Compound	Space group	Case	Method	Remark	Result
amorphous In-Ga-Zn oxide (In:Ga:Zn = 4:1:1)	-	O atom (of a hydroxyl; neighbours In at 2.12 Å (which has 5 O), In at 2.21 Å (6 O), Zn at 2.36 Å (5 O); H at 0.984 Å; 0.98 Å from the defect) at interstitial H (charge +1; as a hydroxyl; nearest metals Ga at 2.5 Å, In at 2.5 Å, In at 2.5 Å, Zn at 2.7 Å and In at 3.3 Å)	HSE06 ΔSCF on r²SCAN geometries	a learned potential made the glass; without the cell's charged background, about 0.2 eV higher per unit of positive charge	O 1s chemical shift in binding energy, referenced to the average of all O sites in the defect-free film 1.78 eV
w-GaN:La with La at 8.33% of cation sites	-	(0001) film, εxx = εyy = -1%, single SQS cell (Ga44La4N48)	GGA-PBEsol	not checked against measurements	static dielectric constant perpendicular to c at fixed strain 11.52; clamped static relative permittivity along the c axis 13.07
beta-silicon nitride	P6_3/m	C–Ge complex (C_N–Ge_Si), charge +1, on the N site with 3 Si at 1.73 Å, atom: C with 1 N at 1.69 Å, 2 Si at 1.89 to 1.90 Å and 1 Ge at 1.95 Å, part of the defect	HSE06 ΔSCF on r²SCAN geometries	such values missed their lab check	C 1s core-level binding energy shift relative to substitutional C on the Si site in charge state 0 -4.36 eV
isolated C⁰–Ta⁰ atom pair	-	lowest electronic state identified	scalar-relativistic r²SCAN	-	energy gap between the two lowest electronic configurations found at 1 Å 0.06 eV; energy gap between the two lowest electronic configurations found at 1.1 Å 0.03 eV; energy gap between the two lowest electronic configurations found at 1.2 Å 0.22 eV; energy gap between the two lowest electronic configurations found at 1.3 Å 0.37 eV; energy gap between the two lowest electronic configurations found at 1.4 Å 0.41 eV; energy gap between the two lowest electronic configurations found at 1.5 Å 0.37 eV
polar orthorhombic (Pca21) ZrO2 with Pb on 6.25% of the cation sites and compensating vacancies on 3.12% of the O sites	-	stress-free, one quasi-random Zr30Pb2O62 cell, uniform polarization reversal with oxygen crossing the cation planes, through Pbcm	r²SCAN	the same calculation in r2SCAN+rVV10 missed its lab check; real films switch at far lower fields	intrinsic Ec from the steepest slope of the path (forward) 14.0 MV/cm; intrinsic coercive field for backward switching, from the steepest slope of the energy path 13.9 MV/cm
methylated amorphous SiO2 with 2.8 Si-CH3/nm² and 1.4 OH/nm² (model of SiOCH)	-	Si2Cl6 adsorbed, cell footprint 1.45 nm²	transition-state theory on r²SCAN+rVV10	not checked against measurements; one patch of a glass that a learned potential made; the slab may have a lower form	Ea(molecular desorption, 250 °C) in the Arrhenius rate law 0.42 eV; log10 of the pre-exponential for desorption of the adsorbed molecule without reaction, in s⁻¹, at 250 °C 16.8; lg(k_des/s⁻¹), molecular desorption, T = 150 °C 11.7; lg(k_des/s⁻¹), molecular desorption, T = 250 °C 12.7
theta-TaN	P-6m2	Pd on Ta's site	r²SCAN	not checked against measurements	defect relaxation volume 1.2 Å3; slope of the defect formation energy versus biaxial strain in the (001) plane (tensile positive) -124 meV/%; strain derivative of the defect formation energy under uniaxial tension along [100] -44 meV/%
isolated Ar⁰–Re⁰ atom pair	-	lowest electronic state found, relative to the separated-atom limit	scalar-relativistic CCSD(T)	not checked against measurements; lacks spin-orbit coupling, which matters here	interaction energy at a separation of 1 Å 142.7 eV; interaction energy at a separation of 1.1 Å 92.57 eV; interaction energy at a separation of 1.2 Å 61.34 eV; interaction energy at a separation of 1.3 Å 41.37 eV; interaction energy at a separation of 1.4 Å 28.04 eV; interaction energy at a separation of 1.5 Å 19.19 eV
gas-phase dissociative electron attachment e⁻ + tBu → CMe2⁻ + CH3	-	parent molecule: tert-butyl radical	ωB97M-V//ωB97X-D3(BJ)	not checked against measurements	Eth (thermochemical, 0 K) 3.75 eV
amorphous indium gallium zinc oxide with an atomic ratio of In:Ga:Zn = 1:1:4	-	O atom (bonded to 1 In and 3 Zn; 3.88 Å from the defect) at interstitial H (charge +1; as a hydroxyl; nearest metals Ga at 2.5 Å, Zn at 2.5 Å, Zn at 2.6 Å, Zn at 2.7 Å and In at 2.8 Å)	HSE06 on r²SCAN geometries	such values missed their lab check; a learned potential made the glass	electric quadrupole coupling constant C_Q of the O-17 nucleus 2.99 MHz
bare ruthenium(0001)	-	reaction C4H9S* + H2 → BuSH + H* at a full inhibitor layer of butanethiol (bound by BuSH → C4H9S* + ½ H2; 5.7 per nm²), cell footprint 1.57 nm²	optB88-vdW//r²SCAN+rVV10	r2SCAN+rVV10 missed its lab check on layers' densities and losses	reaction energy from the separated reactants to the adsorbed products 0.65 eV; reaction energy from the separated reactants to the separated products 1.74 eV; by-product desorption energy 1.09 eV
surface reaction Ir(CH2CHCH2)(CO)3(ads) + H(ads) → Ir(CO)3(ads) + CH3CHCH2(ads) on Ir(111)	-	-	r²SCAN+rVV10//rev-vdW-DF2	this method puts whole depositions too far uphill; a bond is so stretched that an adsorbate may be little more than its pieces; a ligand is bound by another atom than usual	ΔE_rxn (species adsorbed separately) 0.09 eV
Ti(N(CH3)2)3(NH2)Cp adsorbed on N/Ti-terminated TiN(100)	-	-	optB88-vdW//rev-vdW-DF2	the same calculation in rev-vdW-DF2 missed its lab check; some starts fell apart, so it may be short-lived	energy of formation from Ti(s), CH4(g), NH3(g) and H2(g) 7.07 eV
amorphous HfAl2O5	-	reaction Al-O + NH3 → Al-NH2 + H-O of one molecule with one Al-O bond, mean over 3 typical bonds	PBE0-D3(BJ) on r²SCAN+rVV10 geometries	the same calculation in r2SCAN+rVV10 missed its lab check on reaction energies; a learned potential made the glass; the search is unsure in glasses with a metal; at some sites the attacked bond doesn't fully break	E(product) − E(empty glass) − E(free molecule) 1.39 eV
InGaZnO4 in a low-density amorphous state at 5.53 g/cm³	-	In atom (bonded to 4 O at 2.04 to 2.13 Å), sample 3, generated by quenching, no defect introduced	HSE06 on r²SCAN geometries	such values missed their lab check, which had only other elements; a learned potential made the glass	¹¹⁵In quadrupole coupling C_Q (eQV_zz/h) -212 MHz
amorphous indium gallium zinc oxide with an atomic ratio of In:Ga:Zn = 2:2:1	-	In atom (bonded to 6 O at 2.10 to 2.55 Å), sample 7, generated by quenching, no defect introduced	r²SCAN	such values missed their lab check, which had only other elements; a learned potential made the glass; the sign means little, as η is near 1	¹¹⁵In quadrupole coupling C_Q (eQV_zz/h) -149 MHz; EFG asymmetry parameter η 0.93
rearranged form of bare C54-TiSi2(001), after adsorbing 0.6 Cl per nm²	-	removal of one surface atom as Ti(g), simulation cell with a 1.57 nm² cross-section parallel to the surface	rev-vdW-DF2//r²SCAN+rVV10	not checked against measurements; a rebuilt layer, which a real surface needn't reach; an upper bound	energy required for removal at the least strongly held site found, any ligands being taken from the surface 7.18 eV
rutile-structured TiO2 with 1 bismuth substituted for titanium and 1 interstitially incorporated hydrogen per 8 formula units	-	minimum-energy configuration among those examined, no residual stress, sp. gr. P1, rutile parent-cell axes (a ≤ b)	GGA-PBEsol	the same calculation in r2SCAN+rVV10 missed its lab check; the cell is polar, so this may be a frozen ferroelectric's response; undoped rutile TiO2 comes out much too soft	soft-mode frequency (E ∥ a) 197 cm⁻¹; b-axis soft-mode frequency 197 cm⁻¹; frequency of the soft mode polarized along c 107 cm⁻¹; soft-mode dielectric strength normalised to the sum over all polar phonons (E ∥ a) 0.21; soft-mode fraction of the ionic dielectric constant along b 0.16; ratio of the soft-mode dielectric strength to the ionic permittivity along c 0.23
H at an interstitial site in amorphous In-Ga-Zn oxide (In:Ga:Zn = 1:3:2 at. ratio)	-	structure 6, 168 atoms per cell	HSE06 (relaxed in HSE06) + transition-state theory with r²SCAN prefactors	a learned potential made the glass; the activation energy is too high, to judge by measurements	log10 D (cm²/s) at 100 °C, q = +1 -16.0; log10 D (cm²/s) at 200 °C, q = +1 -12.7; log10 D (cm²/s) at 300 °C, q = +1 -10.6; log10 D (cm²/s) at 400 °C, q = +1 -9.2
one boron atom incorporated on the silicon sublattice of Ti5Si3 at 5.1 Å below the Si/Ti-terminated (0001) face	-	-	BEEF-vdW on rescaled rev-vdW-DF2 geometries	the same calculation in rev-vdW-DF2 missed its lab check on pure metals	energy change on replacing one silicon atom with boron drawn from gaseous BH3 less 3/2 H2, the removed atom going to solid silicon 0.32 eV
the gas-phase reaction NH3 + Si(OCH3)(OSiH3)3 → CH3OH + Si(NH2)(OSiH3)3	-	second reactant: a molecular model of a methoxy group; surface modeled: silica	PBE0-D3(BJ)//ωB97X-D3(BJ)	not checked against measurements	activation enthalpy ΔH‡ at 298 K for the singlet pathway from isolated reactants 117.5 kJ mol⁻¹
diamond cubic Si	Fd-3m	Ga on Si's site next to Zn on Si's site, charge -1, atom: Si with 1 Zn at 2.32 Å and 3 Si at 2.33 to 2.36 Å, 2.3 Å from the defect	HSE06 ΔSCF on r²SCAN geometries	such values missed their lab check; one k-point can split like atoms by about 0.3 eV; the frozen core may make Si's shifts 10 to 20% too large	Si 2p core-level shift relative to the perfect crystal -0.91 eV
thermal ALD of RhAl on Al/Rh-terminated RhAl(110) from Rh(CH2CHCH2)3, then Al(CH3)3, then H2	-	doses: 10 Pa for 2 s then 100 Pa for 10 s then 100 Pa for 10 s, with 5 s purges	a mean-field microkinetic model on r²SCAN+rVV10//rev-vdW-DF2 (worse than guessing on published processes)	this model missed its lab check; the model has no sink for the precursor's carbon, so any that stays limits growth	onset temperature of the ALD window in a scan from 50 to 400 °C 225 °C
phosphosilicate glass with one P to eight Si (modelled as Si32P4O74)	-	reaction P-O + H2O → P-OH + H-O of one molecule with one P-O bond, at one 1.54 Å bond picked as typical, with the attacked P bonded to 4 O, and the leaving O to 1 P and 1 Si at an angle of 157° to the bond	r²SCAN+rVV10	the glass is a bond-switching model; the highest of 2 saddles; the H passes by way of another atom; a higher saddle may lie on the way	zero-point energy correction to the transition-state energy relative to the free gas and the empty glass 0.01 eV
amorphous HfO2 with 6.7 OH/nm²	-	reaction Ru(tmm)(CO)3 → Ru(tmm)(CO)2* + CO (Ru(tmm)(CO)3 = tricarbonyl(trimethylenemethane)ruthenium) at a full inhibitor layer of butanethiol (bound by BuSH + OH* → C4H9S* + H2O; 3.3 per nm²), cell footprint 1.19 nm²	optB88-vdW//r²SCAN+rVV10	not checked against measurements; a structure isn't fully relaxed; from a constrained structure, not a true saddle; one patch of a glass that a learned potential made	transition-state level, with the zero of energy at the separated reactants 2.93 eV; ETS − EIS, with the adsorbed state as initial state (IS) 3.76 eV; change in transition-state energy on inhibition, inhibited minus uninhibited, most favourable site on each surface 2.35 eV
a single H adatom on Ag(111)	-	-	transition-state theory on PBEsol with r²SCAN+rVV10's prefactor	the same calculation in r2SCAN+rVV10 missed its lab check on barriers	per-path rate constant for hopping in the lowest-barrier direction at 25 °C 1e+11 s⁻¹; per-path rate constant for hopping in the lowest-barrier direction at 100 °C 2.7e+11 s⁻¹
oxidation by aqueous H2O2 of the Si–Si bond in silicon modeled as a SiHF2–SiH3 cluster	-	3 additional explicit water molecules, 1 M etchant, stepwise oxidation	PBE0-D3(BJ)/SMD//B3LYP-D4	this method missed its lab check	Δ‡G at 25 °C (greatest increase from the reactants or any preceding local minimum) 47.9 kJ mol⁻¹; log₁₀(k_TST/s⁻¹) per bond (25 °C, [etchant] = 1 M) 4.4
amorphous In-Ga oxide (In:Ga = 3:1)	-	nearest metal to an H on metal at an O vacancy holding one H (charge +1)	r²SCAN ΔSCF	not checked against measurements; a learned potential made the glass; without the cell's charged background, about 0.2 eV higher per unit of positive charge; some sites include a lasting rearrangement of the glass	average In 3d binding energy shift for 5 sites occupied by In, with respect to the In average in the defect-free film 0.25 eV; lower end of the range of In 3d binding-energy shifts ΔEb at 5 In sites (zero at the In mean of the film without defects) 0.12 eV; highest In 3d core-level shift among 5 In sites, relative to the mean In 3d binding energy of the defect-free film 0.40 eV
solute C4H5NO2 in liquid H2O	-	singlet, protonated at amide N; ligand, in any protonation state: succinimidate	ωB97M-V/SMD//B3LYP-D4 with no outer waters	-	highest occupied orbital eigenvalue εH -10.283 eV; lowest unoccupied molecular orbital (LUMO) energy (state may be diffuse) 1.067 eV; implicit-solvent free energy of solvation -51.0 kJ mol⁻¹; net dipole moment 3.16 D
Sn at the Σ13 (431)[-111] symmetric tilt grain boundary in bcc Mo	-	one solute atom per 1.01 nm²	GGA-PBEsol	only its sign in r2SCAN was checked against measurements	ΔW_sep per solute atom (Rice-Wang), solute at the most stable site of either fracture surface, negative for embrittlement -1.92 eV
formation of dissolved [Cd(C3H2O4)(H2O)6] from [Cd(H2O)7]²⁺ and C3H2O4²⁻ in water with release of H2O	-	ligand, in any protonation state: malonate	ωB97M-V/C-PCM//B3LYP-D4 with no outer waters	the same calculation in ωB97M-V/SMD missed its lab check	log10 K_assoc at T = 25 °C 16.7
amorphous In-Ga-Zn oxide (In:Ga:Zn = 2:1:1)	-	O atom (bonded to 4 In; 2.70 Å from the defect) at an O vacancy (charge +2; the missing O was bonded to 3 In and 1 Zn; nearest metals Zn at 2.1 Å, In at 2.2 Å, In at 2.8 Å, In at 2.9 Å and Ga at 3.1 Å)	r²SCAN	such values missed their lab check; a learned potential made the glass; includes a lasting rearrangement of the glass	electric quadrupole coupling constant C_Q of the O-17 nucleus 3.29 MHz; EFG asymmetry parameter η 0.51